HSE06 hybrid DFT gives Mg4Se3S (space group P63/mmc) a smallest HSE06 direct gap between the first and second conduction bands near the band edge (up to 5 eV) of 0.02 eV and a limited density-of-states mass md for electrons with the HSE06 hybrid functional of 0.42 mₑ. r2SCAN meta-GGA gives K3Sb7O9S3 (space group P6_3) a density of 3.94 g/cm3, a decomposition energy ΔEd (compound minus competing phases) of 3 meV atom⁻¹ and a crystal binding energy relative to isolated atoms of 3.83 eV atom⁻¹. r2SCAN meta-GGA predicts that SnTiO4 (space group Cmmm) (remark: without LO-TO splitting) has a highest Γ-point phonon frequency of 783 cm-1. r2SCAN meta-GGA gives ZrNF (space group P2_1/m) a density of 5.38 g/cm3 and a crystal binding energy relative to isolated atoms of 6.59 eV atom⁻¹. r2SCAN meta-GGA gives Nb5ScC6 (space group P4/mmm) (spin-orbit: if heavy) a logarithmic average phonon frequency ω_log in r2SCAN, including any spin-orbit correction of 24.5 meV, an intrinsic London penetration depth of 45 nm, a ξ0 (clean limit, r2SCAN + any SOC correction) of 33 nm, a superconducting gap variation across the Fermi surface (r2SCAN, SOC-corrected where applicable) of 39 % and a r2SCAN λ⟨ω²⟩ with spin-orbit correction where applied of 1324 meV². r2SCAN+rVV10 predicts that Au2AgK2 (space group Cmce) has a ratio of the two largest principal plasma energies (smaller/larger) of 0.70, a solar absorptance of a flat surface of 48 %, a light transmittance τv of a layer of thickness 10 nm under daylight illumination of 59 %, a localised surface plasmon Q factor (−ε1/ε2) for 633 nm light of 0.66, a reflectance at 633 nm of 44 % and a variation of reflectance R with polarisation at 633 nm of 64 points. linear response in r2SCAN gives ZnPdAs (space group F-43m) a λe-ph of 1.65. isotropic Eliashberg theory in r2SCAN gives ScTi4N4 (space group I4/m) (spin-orbit: if heavy) an isotropic Eliashberg Tc (r2SCAN, SOC-corrected where applicable) of 0.5 K. r2SCAN meta-GGA predicts that VO2F (space group Cc) has an atomic volume of 12 Å³/atom. symmetry alone (an inversion centre) gives Ta3C2 (space group P-3m1) an average spin splitting at the Fermi level (r2SCAN) of 0.000 meV. r2SCAN meta-GGA gives TiThMgBaO6 (space group Pc) a ΔEf of -3.4 eV atom⁻¹. HSE06 hybrid DFT gives SnBa2SbN (space group R3m) a calculated Eg of 1.4 eV. r2SCAN meta-GGA gives Al4Ga4Cu3Ni (space group I-42m) a photon-energy span of the hyperbolic band of 0.00 eV, a chroma √(a*² + b*²) of 26, a lightness in CIE L*a*b* colour space of 70, an a* (+ red, − green) of 19, a yellowness (b*) of -18 and a lowest plasma energy ħω_p over all polarisations of 7.89 eV. Boltzmann equation in r2SCAN+rVV10 predicts that Cd4Ba9Sb8Te (space group Pmc2_1) has a lattice thermal conductivity anisotropy ratio κ_max/κ_min at 300 K (BTE, r2SCAN) of 2.06, a lowest directional κL at 300 K (r2SCAN, phonon BTE) of 0.34 W/(m K), a r2SCAN+vdW average phonon linewidth-to-frequency ratio at 300 K of 3.2 % and a lattice thermal conductivity (κxx + κyy + κzz)/3 at 300 K (r2SCAN, BTE) of 0.46 W/(m K). HSE06 hybrid DFT gives InKTe2 (space group I4/mcm) a calculated Eg of 1.7 eV. r2SCAN meta-GGA gives TcRaO3 (space group R-3m) a bulk modulus of 112 GPa.